Within TM, Pd substituting for Hf in rock-salt HfC [Fm-3m] (25% Pd) is found to have a N(E) within ~0.4 eV of E$_{F}$ of 0.488 states/eV per atom.

Within r2SCAN+SOC, the neutral point defect V$_{\mathrm{Se}}$ (site 2 of 2) in Sc$_{5}$Se$_{4}$S [Immm] (30-atom cell) is found to have a N(E) within ~0.4 eV of E$_{F}$ of 0.614 states/eV per atom.

Cu substituting for Ag in ScPt2Ag [I4/mmm] (1 in 8) was studied in PBEsol, where its N(E) within ~0.4 eV of E$_{F}$ equals 0.360 states/eV per atom.

Within vdW-DF3-opt2, Pb substituting for Mg in MgPt2 [I41/amd] (1 in 8) is found to have a N(E) within ~0.4 eV of E$_{F}$ of 0.447 states/eV per atom.

Mo$_{5}$TiTa$_{2}$ [Fmmm] was studied in r2SCAN, where its N(E) within ~0.4 eV of E$_{F}$ equals 0.754 states/eV per atom.

VTiSi [P4/nmm] was studied in WC, where its N(E) within ~0.4 eV of E$_{F}$ equals 0.605 states/eV per atom.

A neutral N vacancy (site 4 of 4) in Ta6NbN7 [Amm2] (28-atom cell) was studied in HSE06, where its N(E) within ~0.4 eV of E$_{F}$ equals 0.178 states/eV per atom.

Zn substituting for Mn in V6MnIn [Pm-3] (1 in 4) was studied in SOGGA11, where its N(E) within ~0.4 eV of E$_{F}$ equals 1.112 states/eV per atom.

BiLa$_{4}$Te$_{7}$ [P-4m2] was studied in HISS (remark: doubtful), where its N(E) within ~0.4 eV of E$_{F}$ equals 0.146 states/eV per atom.

Within BLYP, the neutral point defect N$_{\mathrm{i}}$ in InPd$_{6}$Sb [P-6m2] (24-atom cell) is found to have a N(E) within ~0.4 eV of E$_{F}$ of 0.428 states/eV per atom.

The point defect Au$_{\mathrm{Ti}}$ in 1T-TiSe$_{2}$ (1 in 9) was studied in vdW-DF3-opt1, where its N(E) within ~0.4 eV of E$_{F}$ equals 0.437 states/eV per atom.

Within TM, AuMg$_{2}$Ba [R3m] is found to have a N(E) within ~0.4 eV of E$_{F}$ of 0.733 states/eV per atom.

The neutral point defect V$_{\mathrm{Ga}}$ (next to 6 Hf and 8 Pd) in Ga$_{2}$Pd$_{3}$Hf [P-3m1] (36-atom cell) was studied in PBEsol, where its N(E) within ~0.4 eV of E$_{F}$ equals 0.448 states/eV per atom.

Within r2SCAN, the point defect Pb$_{\mathrm{Zr}}$ in NbZrHf$_{2}$N$_{4}$ [R-3m] (1 in 4) is found to have a N(E) within ~0.4 eV of E$_{F}$ of 0.324 states/eV per atom.

Within PBEsol, a neutral Ag vacancy (site 3 of 3) in Pd3Ag2Al [C2/m] (36-atom cell) is found to have a N(E) within ~0.4 eV of E$_{F}$ of 0.274 states/eV per atom.

Pt$_{4}$SrB [P6/mmm] was studied in HSE12s, where its N(E) within ~0.4 eV of E$_{F}$ equals 0.379 states/eV per atom.

The point defect As$_{\mathrm{S}}$ (site 6 of 7) in V$_{2}$W$_{2}$S$_{7}$Se [P3m1] (1 in 21) was studied in MS-PBEl, where its N(E) within ~0.4 eV of E$_{F}$ equals 0.240 states/eV per atom, its DOS spin polarization near E$_{F}$ equals 6.79 %, its total spin moment m$_{s}$ of the cell equals 5.007 μB and its maximum local spin moment equals 1.051 μB.

In$_{8}$AgCu$_{3}$Au$_{2}$ [P1] was studied in HSE06, where its N(E) within ~0.4 eV of E$_{F}$ equals 0.316 states/eV per atom.

Within PBEsol, the neutral point defect B$_{\mathrm{i}}$ in Cu$_{3}$Pt$_{2}$ [C2/m] (30-atom cell) is found to have a N(E) within ~0.4 eV of E$_{F}$ of 0.542 states/eV per atom.

Within N12, a neutral V vacancy in PVS4 [P-1] (36-atom cell) is found to have a N(E) within ~0.4 eV of E$_{F}$ of 0.387 states/eV per atom.

Pt$_{2}$Pd$_{6}$Rh [Immm] was studied in r2SCAN+SOC, where its N(E) within ~0.4 eV of E$_{F}$ equals 1.588 states/eV per atom and its enthalpy of mixing ΔH$_{mix}$ from the I4/mmm end members RhPt$_{8}$ and RhPd$_{8}$ equals -17.36 meV/atom.

In substituting for Sn (site 2 of 3) in CaPd6Sn6 [C2/m] (1 in 12) was studied in r2SCAN+SOC, where its N(E) within ~0.4 eV of E$_{F}$ equals 0.400 states/eV per atom.

Within SOGGA, Mo$_{2}$Ta [P-3m1] is found to have a N(E) within ~0.4 eV of E$_{F}$ of 0.554 states/eV per atom.

The neutral point defect Nb$_{\mathrm{Y}}$ in NbTiY$_{2}$Ge$_{2}$ [P-4m2] (24-atom cell) was studied in LDA, where its N(E) within ~0.4 eV of E$_{F}$ equals 0.851 states/eV per atom.

Within HSE06, AlCuBaSi$_{2}$ [I-4m2] is found to have a N(E) within ~0.4 eV of E$_{F}$ of 0.174 states/eV per atom.

Within HSE06, the neutral point defect V$_{\mathrm{Ag}}$ in Cu$_{5}$AgPd$_{2}$ [I4/mmm] (32-atom cell) is found to have a N(E) within ~0.4 eV of E$_{F}$ of 0.237 states/eV per atom.

Within HSE12s, the neutral point defect V$_{\mathrm{Ga}}$ in GaInNAs [Pmm2] (32-atom cell) is found to have a N(E) within ~0.4 eV of E$_{F}$ of 0.137 states/eV per atom.

Within HSE06, a neutral Pd-on-Al antisite in PtPdAgAl [P4mm] (32-atom cell) is found to have a N(E) within ~0.4 eV of E$_{F}$ of 0.213 states/eV per atom.

Ge substituting for Ga (12-fold site) in SrCoGa5 [P4/mmm] (1 in 20) was studied in LDA, where its N(E) within ~0.4 eV of E$_{F}$ equals 0.410 states/eV per atom.

Within OFR2, a neutral H interstitial in ScCu3Ga2 [P63/mmc] (36-atom cell) is found to have a N(E) within ~0.4 eV of E$_{F}$ of 0.345 states/eV per atom.

Within PBEsol, a neutral Cu vacancy (6-fold site) in Y3Cu7Zn2 [C2/m] (36-atom cell) is found to have a N(E) within ~0.4 eV of E$_{F}$ of 0.576 states/eV per atom.

Within HSE06, Sn substituting for As in La2Ir4AsP3 [P-4m2] (1 in 4) is found to have a N(E) within ~0.4 eV of E$_{F}$ of 0.323 states/eV per atom.